Calculated properties

formula; system; functional; remark; result
Si(111), with one OH on each top Si atom; "band of the Si-O stretch of OH bonded to Si (mixed with the motion of the slab's own bonds; the lower in wavenumber of 2 such; 7 modes per cell) at the reacting site before the step O-H* + HfCl4 → O-HfCl3* + HCl, 1.2 nm² cell"; rev-vdW-DF2; "not checked against measurements; an idealized termination"; IR intensity per cell from the dynamic dipole normal to the surface 0.4 km/mol
hydroxylated α-cristobalite SiO2(101) (single silanols, 4.9 OH/nm²); "band of the torsion of OH bonded to Si (mixed with the Hf-C stretch of CH3 bonded to Hf; one mode per cell) at the reacting site after the step O-H* + HfCp2Me2 → O-Hf(C5H5)2Me* + CH4, 1.6 nm² cell"; rev-vdW-DF2; "not checked against measurements; the product may have lower forms"; IR intensity per cell from the dynamic dipole normal to the surface 7.6 km/mol
clean amorphous InGaZnO4 surface; band of the antisymmetric C-H stretch of CH3 bonded to Ga (2 modes per cell) at the reacting site before the step AlMe2* → AlMe* + Me* (earlier: AlMe3 monomer dissociates at its bond to Me), 1.2 nm² cell; GGA-PBEsol; "not checked against measurements; one small patch, and a learned potential made the glass; rough, from few k-points"; IR intensity per cell summed over both in-plane directions 8.2 km/mol
pristine Mo(110); "band of the C-H stretch of CH3 bonded to C (the lower in wavenumber of 2 such; one mode per cell) at the reacting site before the step Et* + H* → C2H6 (earlier: C2H6 dissociates at a bond to H), 1.1 nm² cell"; GGA-PBEsol; not checked against measurements; IR intensity per cell from the dynamic dipole normal to the surface 3.0 km/mol
(0001) surface of β-Si3N4 bearing 6.0 NH2 and 6.0 NH per square nanometer; "band of the bend of SiH bonded to two Cl and N (mixed with the symmetric Si-N stretch of NH bonded to two Si; skeletal bend at SiH bonded to two Cl and N; the lower in wavenumber of 2 such; one mode per cell) at the reacting site after the step N-H* + SiHCl3 → N-SiHCl2* + HCl, 1.5 nm² cell"; r2SCAN+rVV10; "not checked against measurements; the product may have lower forms"; IR intensity per cell from the dynamic dipole normal to the surface 20 km/mol
Ru(0001), with a quarter layer of O in hcp hollows (2×2); "band of the rock of CH3 bonded to C (mixed with the wag of CH2 bonded to C and Zn; the 2nd highest in wavenumber of 4 such; 2 modes per cell) at the reacting site after the step ZnEt2 → ZnEt* + Et*, 1.0 nm² cell"; r2SCAN+rVV10; "not checked against measurements; the product may have lower forms"; IR intensity per cell from the dynamic dipole normal to the surface 28 km/mol
(-111) facet of monoclinic HfO2 hydroxylated to 2.3 terminal and 2.3 bridging OH sites per nm²; band of the O-H stretch of OH bonded to two Hf (one mode per cell) at the reacting site after the step O-MoF5* + H2O → O-MoF4(OH)* + HF (earlier: MoF6 binds at O-H and loses F as HF), 1.3 nm² cell; GGA-PBEsol; "not checked against measurements; other bonds also changed, which the equation doesn't show; the product may have lower forms; rough, from few k-points"; IR intensity per cell summed over both in-plane directions 16 km/mol